Simulation summary

W2MoRh [R-3m], on the lattice of W2MoCo / BEEF-vdW / calculated energy band gap: 0.00 eV
CsK2InBr4 [I4/mmm], at 2 GPa / GLLB-SC / orientationally averaged effective hole mass (harmonic average): 0.447 m_0